HSE predicts that A15 Nb3Ge in Pm-3n has a density of states within about 0.4 eV of the Fermi level of 0.826 states/eV per atom.
WC gives a neutral Mg monovacancy (next to 3 S and 1 Se) in Mg2S4SeZn3 in Cm (30-atom host supercell) (remark: doubtful: the moment doesn't fit the electron count, so bands are partly filled on this k-mesh) a net spin moment of the cell of 1.533 μB and a largest spin moment on one atom of 0.473 μB.